First-principles data

1. MgAuAgIn (space group No. 216): GGA-PBEsol enthalpy of formation -0.31 eV atom⁻¹
2. Mg2SnSiN4 (space group I-42m): GGA-PBEsol long-wavelength index of refraction (isotropic average) 2.320
3. Heusler ZrAu2In (space group Fm-3m): AM05 D(E) averaged from about 0.2 eV below to about 0.2 eV above EF 0.344 states/eV per atom
4. Ge2S3 (space group No. 148), +2% [0001] uniaxial strain: r2SCAN+rVV10 E_strained − E_unstrained 0.336 meV atom⁻¹, axial stress under uniaxial loading (tensile positive) 0.236 GPa